Computed values

PBEsol on r2SCAN geometries run on Ta in Im-3m, Co on Ta's site at the top of the slip by 1/2[1-11] on (110) (remark: not checked against measurements; this method finds another magnetic state) finished: segregation energy at the site closest to the fault plane (negative = bound) = -0.014 eV
harmonic transition-state theory on r2SCAN+rVV10//rev-vdW-DF2 run on H loss from SiHCl₃* to give SiCl₃* and H* on the Si-terminated (112) facet of tetragonal-phase MoSi₂ already carrying 16.9 F adatoms per nm², lateral cell area: 1.24 nm² (remark: the same calculation in rev-vdW-DF2 missed its lab check on clean surfaces' barriers; the surface itself rearranges; the layer rearranges into a higher form than its reference, and a lower one may exist; the layer has a lower arrangement that the search missed; may include a further rebuilding of the surface; further bonds break past the saddle) finished: log₁₀(k_−1/s⁻¹), reverse step, per site with θ = 1 for each reacting adsorbate, T = 300 °C = -9.7
r2SCAN on r2SCAN+rVV10 geometries run on germanium (100) surface (2×1) whose dimers each carry one hydrogen atom and one OH group, with all the groups on the same side of the row, B atom (in BCl2; bonded to 2 Cl, and to O of the surface) of reacted BCl3 (split into BCl2HO (with OH from the slab, with no bond to the surface) and Cl (on Ge)), surface coverage 0.78 nm⁻² (remark: other products may be lower) finished: Bader atomic charge q(B) in the electronic ground state = 2.18 e
rev-vdW-DF2 run on Os replacing one Pd atom in isolated 1L pentagonal PdSe₂ (remark: not checked against measurements) finished: formation energy when neutral (from hcp Os and fcc Pd) = 2.99 eV
RPBE at r2SCAN's lattice run on HfZrO4 in Pc, Mg on Hf's site next to Si on Hf's site, polar orthorhombic phase, Hf and Zr in alternate (001) planes, charge -2, C1 symmetry, local vibrational mode: the 2nd highest of 3 (remark: its lab check passed, but had no case like this) finished: vibrational frequency in the harmonic approximation = 866 cm⁻¹
PBEsol on r2SCAN geometries run on OsAl in Pm3̄m, beryllium diffusion via vacancies, Os-site species + V_Os pair, chemical-potential range cut off by elemental precipitation or spontaneous vacancies, stability against other compounds not imposed (remark: the same calculation in r2SCAN missed its lab check; an upper bound; diffusion in real samples may be far faster) finished: activation energy of diffusion with equilibrium vacancies, Os-rich = 4.02 eV, activation energy of diffusion with equilibrium vacancies, Al-rich = 3.32 eV
RPBE-D3//r2SCAN+rVV10 run on MeOH adsorbed on bare amorphous Al2O3, undissociated, 0.90 molecules/nm² (remark: not checked against measurements; one small patch, and a learned potential made the glass; at best metastable, as a reacted form is lower in r2SCAN+rVV10) finished: adsorbate binding energy E_b (more negative = stronger binding) = -1.23 eV
r2SCAN with semicore states run on In₂O₃ with an amorphous structure, O atom (bonded to 4 In at 2.13 to 2.19 Å), no defects, quench #5 (remark: such values missed their lab check; a learned potential made the glass) finished: C_Q(¹⁷O) = -0.82 MHz
r2SCAN on HSE06 geometries run on β-trisilicon tetranitride, Al_Si–Ti_Si pair, charge 0, spin 1/2, about C1 symmetry, nucleus: Si with 4 N at 1.72 to 1.77 Å, 1.77 Å from the atom with the most spin, the higher in isotropic coupling's size of 2 such finished: net unpaired spin inside the atomic Voronoi polyhedron = -0.002 electrons
HSE06 at r2SCAN's lattice run on BN (boron nitride) in F4̄3m, Be_B–Hᵢ pair, charge 0, Cs symmetry, local vibrational mode: the highest of 2, mainly a stretch of N-H (remark: rough, as the stretch pulls hard on its neighbours) finished: vibrational frequency in the harmonic approximation = 3352 cm⁻¹
r2SCAN ΔSCF on HSE06 geometries run on SiO₂/Si(111) interface, Si atom (bonded to 3 Si at 2.35 to 2.36 Å; 0.0 Å from the defect's centre; 0.7 Å into the Si from the interface) at a Si dangling bond (backed by three Si, a centre of the Pb family) (charge -1; 0.7 Å into the Si from the interface) in a stack (remark: atoms' shifts narrowly missed their lab check; one small model of the interface; the frozen core made Si's shifts 12% too large in test molecules) finished: Si 2p CLS vs. the average BE inside defect-free Si = -1.54 eV
r2SCAN+rVV10//rev-vdW-DF2 run on CC(O)CHC(O)O(ads) → OC(O)CHCO(ads) + C(ads) on Pt(111) (remark: not checked against measurements) finished: reaction energy at infinite separation of the adsorbed species = -0.46 eV
ωB97M-V/SMD//B3LYP-D4 run on the aqueous cleavage of the Ge-H bond of Ge(GeH3)3-H (a cluster model of germanium) by water (helped by H3PO4), 3 further explicit waters, etchant at 1 mol/L, direct path with no adduct (remark: this method missed its lab check) finished: ΔG(separated reactants → reactant complex) at 25 °C = 26.4 kJ/mol, relative Gibbs free energy of the TS for Ge–O formation, Ge–H cleavage and 3 H transfers at 25 °C (separated reactants = 0) = 156.7 kJ/mol, Gibbs free energy of the product complex relative to the separated reactants at 25 °C = 31.7 kJ/mol
r2SCAN+rVV10//rev-vdW-DF2 run on reaction Ru(cyclo[CH2CHCHCHCHCH])(cymene)* → Ru(cymene)* + cyclo[CH2CHCHCHCHCH]* on Ru(10-11), cymene: p-cymene (remark: the same calculation in rev-vdW-DF2 missed its lab check; an adsorbate's ring lies on the surface, and has nearly left its metal; only an estimate, as no saddle converged) finished: intrinsic activation energy of the surface step, from the adsorbed reactant = 0.18 eV
r2SCAN with HSE06 band edges run on rhombohedral barium metatitanate in R3m, Ptᵢ (remark: a lower state may be missing; such peaks were too low in GaN) finished: emission peak energy for radiative electron capture in charge state +3 = 2.17 eV
HSE06 run on diamond cubic elemental silicon in Fd3̄m, Ge_Si–Cuᵢ pair, total magnetic moment 0 μB for q = +1 and 1 μB for q = 0 (remark: depends on the cell's size; from an extrapolated curve; such barriers missed their lab check, and real ones can be far lower) finished: classical e⁻ capture barrier (CCD curve crossing, q_initial = +1) = 0.27 eV